Simulation summary

Q: What does rev-vdW-DF2 give for BiSnSbTe4 (R3m)?
A: The volume is 33 Å³/atom.